First-principles data

- (101) ordered CuIn0.5Al0.5Se2 surface (I-4), outermost layer Cu, subsurface Se and Cu and, on the other side, outermost layer Se, subsurface Al: r²SCAN mean surface energy γ 0.46 J/m^2, average of the principal surface stresses (mean of both faces, tension positive) 0.1 N/m
- (10-10) Zr3Ni2PdAl3 surface (P-62m), outermost layer half a layer of ZrPdAl, subsurface Al: r²SCAN mean surface energy γ 2.13 J/m^2, average of the principal surface stresses (mean of both faces, tension positive) 1.8 N/m